Computed values

* Ru(0001)-p(2×2)-O (θ = 1/4, hcp sites), Cl atom (bonded to 3 Ru of the surface) of reacted MoOCl4 (split into Cl3MoO (on O and Ru) and Cl (on Ru)), θ = 0.99 nm⁻²: r2SCAN+rVV10 (remark: other products may be lower) shortest Cl–Ru bond length to the surface 2.45 Å, length of the longest bond from chlorine to surface ruthenium 2.51 Å, perpendicular height above the outermost heavy atom of the adsorbate-free substrate 0.8 Å